DFT results

[r2SCAN] indium gallium oxide (amorphous, 1 In per 5 Ga), O atom (bonded to 3 Ga; 3.75 Å from the defect) at interstitial H (charge +1; as a hydroxyl; nearest metals Ga at 2.5 Å, In at 2.6 Å, Ga at 2.6 Å, In at 2.6 Å and Ga at 2.7 Å) (remark: not checked against measurements; a learned potential made the glass; without the cell's charged background, about 0.2 eV higher per unit of positive charge; with the core hole its sign may differ): O 1s binding energy shift in the initial-state approximation, relative to the O mean in the pristine film = 0.24 eV, O 1s binding energy shift in the initial-state approximation, relative to the same atom without the defect = 0.16 eV
[r2SCAN] gallium zinc oxide (amorphous, 1 Ga per 2 Zn), O atom (bonded to 4 Zn; 3.34 Å from the defect) at interstitial H (charge +1; as a hydroxyl; nearest metals Zn at 2.3 Å, Zn at 2.4 Å, Ga at 2.6 Å, Zn at 2.7 Å and Zn at 3.1 Å) (remark: not checked against measurements; a learned potential made the glass; includes a lasting rearrangement of the glass; without the cell's charged background, about 0.2 eV higher per unit of positive charge; with the core hole its sign may differ): O 1s binding energy shift in the initial-state approximation, relative to the O mean in the pristine film = -0.05 eV, O 1s binding energy shift in the initial-state approximation, relative to the same atom without the defect = 0.13 eV
[r2SCAN] non-crystalline In–Ga–Zn oxide with [In]:[Ga]:[Zn] = 2:1:1, O atom (of a hydroxyl; neighbours Ga at 1.88 Å (which has 4 O), Ga at 1.92 Å (5 O); H at 0.981 Å; 0.98 Å from the defect) at interstitial H (charge +1; as a hydroxyl; nearest metals Ga at 2.4 Å, Ga at 2.6 Å, Ga at 2.8 Å, In at 3.1 Å and Zn at 3.1 Å) (remark: not checked against measurements; a learned potential made the glass; without the cell's charged background, about 0.2 eV higher per unit of positive charge; with the core hole its sign may differ): O 1s binding energy shift in the initial-state approximation, relative to the O mean in the pristine film = 1.14 eV, O 1s binding energy shift in the initial-state approximation, relative to the same atom without the defect = 0.70 eV
[r2SCAN] indium gallium oxide (amorphous, 1 In per 1 Ga), O atom (bonded to 2 In and 1 Ga; 3.92 Å from the defect) at an O vacancy holding two H (charge +2; as one H on metal and a hydroxyl; the missing O was bonded to 3 Ga; nearest metals Ga at 1.9 Å, Ga at 2.0 Å, Ga at 2.4 Å, In at 3.3 Å and Ga at 3.3 Å) (remark: not checked against measurements; a learned potential made the glass; without the cell's charged background, about 0.2 eV higher per unit of positive charge; with the core hole its sign may differ): O 1s binding energy shift in the initial-state approximation, relative to the O mean in the pristine film = -0.22 eV, O 1s binding energy shift in the initial-state approximation, relative to the same atom without the defect = 0.02 eV
[r2SCAN] In₂O₃ in the amorphous state, O atom (bonded to 4 In; 3.11 Å from the defect) at an O vacancy with one H 2.1 Å away (charge -1; as H on metal; the missing O was bonded to 3 In; the metals nearest to the vacant site are In at 1.6 Å, In at 1.8 Å, In at 2.1 Å, In at 3.6 Å and In at 3.8 Å) (remark: not checked against measurements; a learned potential made the glass; it may ionize in a larger cell; metals trap two of the electrons, and in HSE06 such forms are almost never as stable as charge +1; without the cell's charged background, about 0.2 eV higher per unit of positive charge; with the core hole its sign may differ): O 1s binding energy shift in the initial-state approximation, relative to the O mean in the pristine film = -0.05 eV, O 1s binding energy shift in the initial-state approximation, relative to the same atom without the defect = -0.03 eV
[r2SCAN] non-crystalline In–Ga–Zn oxide with [In]:[Ga]:[Zn] = 2:1:3, O atom (bonded to 2 In and 2 Zn; 3.35 Å from the defect) at an O vacancy holding one H (charge +1; as H on metal; the missing O was bonded to 3 In; nearest metals In at 2.1 Å, In at 2.2 Å, In at 2.6 Å, Ga at 2.7 Å and Ga at 3.2 Å) (remark: not checked against measurements; a learned potential made the glass; without the cell's charged background, about 0.2 eV higher per unit of positive charge; with the core hole its sign may differ): O 1s binding energy shift in the initial-state approximation, relative to the O mean in the pristine film = -0.12 eV, O 1s binding energy shift in the initial-state approximation, relative to the same atom without the defect = 0.10 eV
[r2SCAN] indium zinc oxide (amorphous, 1 In per 1 Zn), O atom (bonded to 2 In and 2 Zn; 3.15 Å from the defect) at an O vacancy (charge 0; the missing O was bonded to 1 In and 3 Zn; nearest metals In at 1.9 Å, Zn at 2.0 Å, Zn at 2.3 Å, Zn at 2.4 Å and In at 2.9 Å) (remark: not checked against measurements; a learned potential made the glass; it may ionize in a larger cell; with the core hole its sign may differ): O 1s binding energy shift in the initial-state approximation, relative to the O mean in the pristine film = -0.33 eV, O 1s binding energy shift in the initial-state approximation, relative to the same atom without the defect = -0.12 eV
[r2SCAN] indium gallium oxide (amorphous, 1 In per 2 Ga), O atom (bonded to 2 In and 1 Ga; to 2 In and 2 Ga without the defect; 2.88 Å from the defect) at interstitial H (charge -1; as a hydroxyl; nearest metals Ga at 2.4 Å, Ga at 2.5 Å, Ga at 2.5 Å, In at 2.9 Å and Ga at 3.2 Å) (remark: not checked against measurements; a learned potential made the glass; metals trap two of the electrons, and in HSE06 such forms are almost never as stable as charge +1; without the cell's charged background, about 0.2 eV higher per unit of positive charge; with the core hole its sign may differ): O 1s binding energy shift in the initial-state approximation, relative to the O mean in the pristine film = -0.46 eV, O 1s binding energy shift in the initial-state approximation, relative to the same atom without the defect = -0.41 eV
[r2SCAN] non-crystalline In–Ga–Zn oxide with [In]:[Ga]:[Zn] = 4:1:1, O atom (bonded to 2 In and 1 Ga; 3.02 Å from the defect) at an O vacancy holding two H (charge +2; as one H on metal and a hydroxyl; the missing O was bonded to 3 In and 1 Zn; nearest metals In at 2.1 Å, In at 2.3 Å, Zn at 2.3 Å, In at 2.6 Å and Ga at 3.3 Å) (remark: not checked against measurements; a learned potential made the glass; without the cell's charged background, about 0.2 eV higher per unit of positive charge; with the core hole its sign may differ): O 1s binding energy shift in the initial-state approximation, relative to the O mean in the pristine film = -0.15 eV, O 1s binding energy shift in the initial-state approximation, relative to the same atom without the defect = 0.09 eV
[r2SCAN] non-crystalline In–Ga–Zn oxide with [In]:[Ga]:[Zn] = 1:3:6, O atom (bonded to 3 Zn; 2.93 Å from the defect) at an O vacancy holding one H (charge +1; as H on metal; the missing O was bonded to 4 Zn; nearest metals Zn at 2.0 Å, Zn at 2.0 Å, Zn at 2.9 Å, Zn at 2.9 Å and Zn at 3.3 Å) (remark: not checked against measurements; a learned potential made the glass; without the cell's charged background, about 0.2 eV higher per unit of positive charge; with the core hole its sign may differ): O 1s binding energy shift in the initial-state approximation, relative to the O mean in the pristine film = -0.36 eV, O 1s binding energy shift in the initial-state approximation, relative to the same atom without the defect = 0.11 eV
[r2SCAN] indium zinc oxide (amorphous, 1 In per 3 Zn), O atom (neighbours In at 2.16 Å (which has 5 O), In at 2.21 Å (5 O), In at 2.32 Å (5 O), Zn at 2.48 Å (5 O); 1.65 Å from the defect) at an O vacancy (charge +2; the missing O was bonded to 3 In and 1 Zn; nearest metals In at 2.0 Å, Zn at 2.3 Å, In at 2.4 Å, In at 2.7 Å and In at 3.5 Å) (remark: not checked against measurements; a learned potential made the glass; includes a lasting rearrangement of the glass; without the cell's charged background, about 0.2 eV higher per unit of positive charge; with the core hole its sign may differ): O 1s binding energy shift in the initial-state approximation, relative to the O mean in the pristine film = 0.18 eV, O 1s binding energy shift in the initial-state approximation, relative to the same atom without the defect = 0.64 eV
[r2SCAN] non-crystalline In–Ga–Zn oxide with [In]:[Ga]:[Zn] = 1:4:1, O atom (bonded to 1 In, 2 Ga and 1 Zn; 3.45 Å from the defect) at interstitial H (charge +1; as a hydroxyl; nearest metals Ga at 2.4 Å, In at 2.7 Å, Ga at 3.0 Å, Zn at 3.1 Å and Ga at 3.4 Å) (remark: not checked against measurements; a learned potential made the glass; without the cell's charged background, about 0.2 eV higher per unit of positive charge; with the core hole its sign may differ): O 1s binding energy shift in the initial-state approximation, relative to the O mean in the pristine film = 0.03 eV, O 1s binding energy shift in the initial-state approximation, relative to the same atom without the defect = 0.06 eV
[r2SCAN] indium gallium oxide (amorphous, 2 In per 1 Ga), O atom (bonded to 3 In and 1 Ga; 2.85 Å from the defect) at an O vacancy holding one H (charge +1; as H on metal; the missing O was bonded to 2 In and 1 Ga; nearest metals Ga at 1.9 Å, In at 2.1 Å, In at 2.2 Å, In at 3.4 Å and In at 3.6 Å) (remark: not checked against measurements; a learned potential made the glass; without the cell's charged background, about 0.2 eV higher per unit of positive charge; with the core hole its sign may differ): O 1s binding energy shift in the initial-state approximation, relative to the O mean in the pristine film = 0.24 eV, O 1s binding energy shift in the initial-state approximation, relative to the same atom without the defect = 0.28 eV
[r2SCAN] indium zinc oxide (amorphous, 2 In per 1 Zn), O atom (bonded to 4 In; 2.90 Å from the defect) at an O vacancy holding one H (charge +1; as H on metal; the missing O was bonded to 3 In and 1 Zn; nearest metals In at 1.9 Å, In at 2.3 Å, In at 2.3 Å, Zn at 2.7 Å and In at 3.3 Å) (remark: not checked against measurements; a learned potential made the glass; without the cell's charged background, about 0.2 eV higher per unit of positive charge; with the core hole its sign may differ): O 1s binding energy shift in the initial-state approximation, relative to the O mean in the pristine film = -0.14 eV, O 1s binding energy shift in the initial-state approximation, relative to the same atom without the defect = 0.08 eV
[r2SCAN] gallium zinc oxide (amorphous, 1 Ga per 1 Zn), O atom (bonded to 2 Ga and 1 Zn; 3.59 Å from the defect) at an O vacancy holding one H (charge +1; as H on metal; the missing O was bonded to 1 Ga and 2 Zn; nearest metals Zn at 1.6 Å, Zn at 1.9 Å, Ga at 2.8 Å, Ga at 3.2 Å and Ga at 3.4 Å) (remark: not checked against measurements; a learned potential made the glass; includes a lasting rearrangement of the glass; without the cell's charged background, about 0.2 eV higher per unit of positive charge; with the core hole its sign may differ): O 1s binding energy shift in the initial-state approximation, relative to the O mean in the pristine film = 0.22 eV, O 1s binding energy shift in the initial-state approximation, relative to the same atom without the defect = 0.14 eV
[r2SCAN] indium zinc oxide (amorphous, 1 In per 5 Zn), O atom (bonded to 4 Zn; 2.50 Å from the defect) at interstitial H (charge +1; as a hydroxyl; nearest metals Zn at 2.2 Å, Zn at 2.4 Å, Zn at 2.4 Å, Zn at 2.7 Å and In at 2.7 Å) (remark: not checked against measurements; a learned potential made the glass; includes a lasting rearrangement of the glass; without the cell's charged background, about 0.2 eV higher per unit of positive charge; with the core hole its sign may differ): O 1s binding energy shift in the initial-state approximation, relative to the O mean in the pristine film = 0.48 eV, O 1s binding energy shift in the initial-state approximation, relative to the same atom without the defect = 0.22 eV